## Ta-Nb-Mo compound Ta₂NbMo₈ (space group No. 12)
MVS results
DOS within ~0.4 eV of EF: 0.502 states/eV per atom

## Ti₂CN (space group No. 2), carbon-site oxygen (site 1 of 2), 1/6 substitution
r2SCAN+D3(BJ) results
DOS within ~0.4 eV of EF: 0.348 states/eV per atom

## Co-Pd compound CoPd (space group No. 156)
PBEsol results
DOS within ~0.4 eV of EF: 1.025 states/eV per atom
spin polarisation of the electronic states near the Fermi level: -62.47 %
maximum site-projected spin moment: 1.986 μ_B
measured: CoPd (phase not stated): ordered moment = 2 μB (for Co, neutron diffraction)

## NbMoSe₄ (niobium molybdenum selenide), neutral niobium vacancy in a sheet, calculated in a cell of 36 atoms
r2SCAN+D3(BJ)-ATM results
DOS within ~0.4 eV of EF: 0.420 states/eV per atom

## LaYAuSi₃ (lanthanum yttrium gold silicide) (space group No. 69)
rMS-RPBEl results
DOS within ~0.4 eV of EF: 0.330 states/eV per atom

## Hf₂Pt₉Sb (hafnium platinum antimonide) (space group No. 123), neutral platinum vacancy (site 2 of 4), calculated in a cell of 24 atoms
PBEsol results
DOS within ~0.4 eV of EF: 0.416 states/eV per atom

## Zr₅RuSb₃ (zirconium ruthenium antimonide) (space group No. 193)
r2SCAN+SOC results
DOS within ~0.4 eV of EF: 0.735 states/eV per atom

## ε-tantalum(III) nitride (space group No. 189), tantalum-site gallium (6-fold site), 1/18 substitution
r2SCAN results
DOS within ~0.4 eV of EF: 0.131 states/eV per atom